* anatase TiO2, (110) slab, 6.7 Å slab: LAK ionization energy 6.88 eV; vs experiment: TiO2 (anatase, I41/amd): ionisation energy = 7.3 eV (valence band maximum relative to vacuum)
* ruthenium nickel silicide (Ru4NiSi5) in C2/m, No. 12: GGA-PBEsol density of states within about 0.2 eV of the Fermi level 0.545 states/eV per atom
* Sc4SbP2S in Cmmm, No. 65: HSE calculated band gap 0.00 eV
* titanium nickel antimonide (TiNi12Sb3) in P4/mmm, No. 123: r²SCAN+rVV10 energy of formation -0.20 eV/atom
* MnGa3 intermetallic in P4_2/mnm, No. 136: GGA-PBEsol lattice constant a 6.153 Å, lattice constant c 6.729 Å, density 6.885 g/cm³, mean distance to the nearest neighbour 2.396 Å, mean distance from Ga to its 2 nearest neighbours 2.431 Å
* lanthanum rhodium germanide (LaRhGe) in I4_1md, No. 109, (110) slab, 7.6 Å slab: BEEF-vdW density of states within about 0.2 eV of the Fermi level 0.702 states/eV per atom
* cadmium zinc selenide (CdZn2Se3) in I-4m2, No. 119, neutral vacant cadmium site, 30-atom simulation cell, with respect to the elemental phases: optB86b-vdW (remark: doubtful: it includes the strain energy of another functional's geometry) defect formation energy 2.82 eV
* TaW2Mo in Fm-3m: r²SCAN+SOC density of states within about 0.2 eV of the Fermi level 0.377 states/eV per atom, mean Fermi velocity 7.804 10⁵ m/s